First-principles data

At the r²SCAN level, an O atom (bonded to 2 In and 2 Zn; 3.53 Å from the defect) at an O vacancy holding two H (charge +2; as one H on metal and a hydroxyl; the missing O was bonded to 3 In and 1 Zn; nearest metals In at 2.1 Å, In at 2.1 Å, Zn at 2.5 Å, In at 2.6 Å and Zn at 3.2 Å) in amorphous In-Ga-Zn oxide (In:Ga:Zn = 2:1:3) (remark: not checked against measurements; a learned potential made the glass; without the cell's charged background, about 0.2 eV higher per unit of positive charge; with the core hole its sign may differ) shows an initial-state O 1s binding energy relative to the average for oxygen in the defect-free film of -0.23 eV and an initial-state ΔBE(O 1s) vs. the same atom without the defect of 0.05 eV. According to unimolecular rate theory on ωB97M-V//PBE0-D3(BJ), gaseous Nb((CH3)3CN)(N(CH3)2)3 (10 Pa diluted in 100 Pa N<sub>2</sub>) (remark: this method missed its lab check on main-group rates) has an upper bound on the total one-step unimolecular decomposition rate constant, as log10(k/s⁻¹), at 300 °C of -1.6 and an upper bound on the total one-step unimolecular decomposition rate constant, as log10(k/s⁻¹), at 400 °C of 1.1. According to r²SCAN, an O atom (of a hydroxyl; neighbours In at 2.25 Å (which has 3 O), In at 2.27 Å (6 O), In at 2.34 Å (6 O); H at 0.986 Å; 0.99 Å from the defect) at interstitial H (charge -1; as a hydroxyl; nearest metals In at 2.3 Å, Zn at 2.5 Å, In at 2.5 Å, In at 2.7 Å and Zn at 3.0 Å) in amorphous In-Ga-Zn oxide (In:Ga:Zn = 5:1:3) (remark: not checked against measurements; a learned potential made the glass; metals trap two of the electrons, and in HSE06 such forms are almost never as stable as charge +1; includes a lasting rearrangement of the glass; without the cell's charged background, about 0.2 eV higher per unit of positive charge; with the core hole its sign may differ) has an initial-state O 1s binding energy relative to the average for oxygen in the defect-free film of 0.69 eV and an initial-state ΔBE(O 1s) vs. the same atom without the defect of 0.39 eV. At the r2SCAN+rVV10//rev-vdW-DF2 level, ZrCp2Cl2 adsorbed on Si-terminated ZrSi2(021) (axes c < a < b) (remark: the same calculation in rev-vdW-DF2 missed its lab check) shows an E<sub>ads</sub> (negative if bound) of -1.09 eV and a formation energy referenced to solid Zr and gas-phase CH<sub>4</sub>, HCl and H<sub>2</sub> of 6.52 eV. According to r2SCAN+rVV10, the band of the rock of CH3 bonded to Hf (mixed with the motion of the slab's own bonds; 3 modes per cell) at the reacting site after the step O-H* + Hf(MeCp)2Me(OMe) → O-Hf(MeCp)Me(OMe)* + MeCpH on Q³ α-cristobalite SiO<sub>2</sub>(101) surface (4.9 SiOH nm⁻²) (computational cell 1.6 nm² in area) (remark: not checked against measurements; the product may have lower forms; less sure, as it couples to atoms that were held) has an absolute IR intensity A per cell (E-field perpendicular to the surface) of 9.4 km/mol. At the HSE06 on r2SCAN geometries level, an In atom (bonded to 6 O at 2.06 to 2.44 Å) in amorphous In-Ga mixed oxide with a molar In-to-Ga ratio of 2:1 (sample 7, generated by quenching, no defect introduced) (remark: such values missed their lab check, which had only other elements; a learned potential made the glass) shows a nuclear quadrupole interaction constant C_Q(¹¹⁵In) of -193 MHz. According to HSE06, Hf<sub>0.75</sub>Zr<sub>0.25</sub>O<sub>2</sub>:Sc (Pca2₁, 12.5% cation-site substitution, 3.12% of O sites vacant for charge balance) (zero pressure, one Hf<sub>21</sub>Zr<sub>7</sub>Sc<sub>4</sub>O<sub>62</sub> SQS) (remark: not checked against measurements) has a calculated VBM–CBM gap (counting any defect levels) of 5.43 eV. According to optB88-vdW//rev-vdW-DF2, COOH on O/Ru(0001) at an O precoverage of 5.9 atoms/nm² (slab area 1.02 × 10⁻¹⁴ cm² per cell) (remark: the same calculation in rev-vdW-DF2 missed its lab check on clean surfaces) has a formation energy relative to H<sub>2</sub>O(g), CH<sub>4</sub>(g) and H<sub>2</sub>(g) of 1.16 eV and an E<sub>ads</sub> − E<sub>ads</sub>(clean surface), positive if weaker of 0.20 eV. According to r2SCAN on HSE06 geometries, a complex of La-site Y and La-site Y in hexagonal lanthanum oxide in P-3m1 (charge +1, spin 1/2, about Cs symmetry, nucleus: O with 2 Y at 2.28 Å, 1 O at 2.36 Å and 2 La at 2.50 to 2.74 Å, 2.36 Å from the atom with the most spin) (remark: in a test radical the isotropic part was over 25% off the all-electron value) has a ¹⁷O isotropic hyperfine coupling constant of -70.1 MHz and a uniaxial hyperfine constant b of the oxygen-17 nucleus (A∥ = a + 2b) of -59.5 MHz. According to HSE06, a complex of an O vacancy defect and Hf-site Mg in ordered Hf<sub>0.5</sub>Zr<sub>0.5</sub>O<sub>2</sub> in Pc (polar orthorhombic phase, Hf and Zr in alternate (001) planes, charge +1, spin 1/2, on the O site with 2 Hf and 1 Zr at a mean 2.11 Å, about C1 symmetry, nucleus: Mg with 6 O at 2.06 to 2.31 Å, part of the defect, 2.21 Å from the atom with the most spin) (remark: this charge is never the stable one) has an e²qQ/h for ²⁵Mg of -9.44 MHz, a quadrupolar asymmetry parameter η<sub>Q</sub> of 0.53, a Voronoi atomic spin population ρ of -0.003 electrons, a s contribution to the site's PAW-sphere spin magnetisation of -0.001 electrons and an atomic p spin population ρ<sub>p</sub> (PAW sphere) of -0.001 electrons. According to r2SCAN on r2SCAN+rVV10 geometries, intact adsorbed N2 on fluorinated monoclinic HfO2(001), with 7.6 bridging F per nm² (coverage 0.95 per nm²) (remark: one of several forms of this termination; the surface is metastable, as it has a lower form) has an E<sub>vac</sub>(with adsorbate) − E<sub>vac</sub>(without adsorbate) of -0.29 eV. According to r²SCAN, an O atom (bonded to 4 In at 2.16 to 2.24 Å) in amorphous In-Ga-Zn oxide (In:Ga:Zn = 4:1:1) (defect-free, quenched sample 7) (remark: such values missed their lab check; a learned potential made the glass; the sign means little, as η is near 1) has a ¹⁷O quadrupole coupling C_Q (eQV_zz/h) of 1.60 MHz and a η<sub>Q</sub> of 0.91.